Computed values

According to r2SCAN0, Rb3Ba2W2O8(AsO4) [P-1, #2] has a formation energy from the elements of -2.43 eV per atom.
According to DFT (r2SCAN), PdAu3H [P4/nmm, #129] has a formation energy from the elements of -0.02 eV per atom.
At the DFT (r2SCAN) level, Ti2V2W3Zn [P4mm, #99] shows a formation energy from the elements of -0.09 eV per atom.
According to hybrid DFT (HSE06), NaMo2O4 [P-1, #2] (ISPIN = 1) has a formation energy from the elements of -1.90 eV per atom.
At the DFT (r2SCAN) level, NaSc2AsS2 [R-3m, #166] shows a formation energy from the elements of -1.84 eV per atom.
At the r2SCAN+D4 level, Cu3AuAs [P4/nmm] shows a formation energy from the elements of 0.08 eV per atom.
At the r2SCAN+rVV10 level, Ag2NOF7 [P1, #1] shows a formation energy from the elements of -1.00 eV per atom.
At the hybrid DFT (HSE06) level, rock-salt indium mononitride shows a formation energy from the elements of 0.28 eV per atom. When InN (P63mc) is measured, the formation enthalpy is -4.8 kcal/mol (298 K).
At the r2SCAN+U level, CaVO3 [P21/c, #14] shows a formation energy from the elements of -2.95 eV per atom.
At the DFT (r2SCAN) level, La10Se9S10 [P-4, #81] shows a formation energy from the elements of -2.17 eV per atom.
At the DFT (r2SCAN) level, La2MgO4 [Cmce, #64] shows a formation energy from the elements of -3.44 eV per atom.
According to r2SCAN+U, NiPd3O6 [Pmc21, #26] has a formation energy from the elements of -0.69 eV per atom.
According to DFT (r2SCAN), LiAlGeSi6As2 [P21/m, #11] has a formation energy from the elements of -0.20 eV per atom.
At the hybrid DFT (HSE06) level, Al2Ge3O9 [Cm] shows a formation energy from the elements of -2.19 eV per atom.
According to r2SCAN+rVV10, RbSr10PbSb9 [Iba2, #45] has a formation energy from the elements of -1.13 eV per atom.
At the r2SCAN0 level, Ba2Hg(BO3)2 [Pnnm, #58] shows a formation energy from the elements of -2.50 eV per atom.
According to DFT (r2SCAN), Nd4Cd15S21 [Cm, #8] has a formation energy from the elements of -1.18 eV per atom.
At the DFT (r2SCAN) level, La3Ru2P2O4 [I4/mmm, #139] shows a formation energy from the elements of -2.56 eV per atom.
At the DFT (r2SCAN) level, jadeite (NaAlSi2O6) shows a formation energy from the elements of -3.01 eV per atom. Experiment gives it a formation enthalpy of -719.87 kcal/mol (jadeite, 298 K).
At the DFT (r2SCAN) level, Cs4Zn6Ga3AlSnBi12 [R3m, #160] (ISPIN = 1) shows a formation energy from the elements of -0.20 eV per atom.
According to r2SCAN+U, Cs2Ni2(SeO4)3 [P213, #198] has a formation energy from the elements of -1.22 eV per atom.
At the DFT (r2SCAN) level, CaTiTa3V2Co2Ru4Sb7 [R3m, #160] shows a formation energy from the elements of -0.47 eV per atom.
At the r2SCAN+U level, BeV2O4 [P21/c, #14] shows a formation energy from the elements of -2.66 eV per atom.
According to DFT (r2SCAN), Ru4AlGe3 [P4/mmm] has a formation energy from the elements of -0.37 eV per atom.